According to r2SCAN on HSE06 geometries, the Mo-N pair (Mo_In–N_O) in cubic In2O3 (charge +1, spin 1/2, on the In site with 6 O at a mean 2.19 Å, about C1 symmetry, nucleus: In with 6 O at 2.12 to 2.27 Å, 3.37 Å from the atom with the most spin) has a quadrupole coupling eQVzz/h of ¹¹⁵In of 106 MHz and a net spin on the atom (in its Voronoi cell) of 0.010 electrons.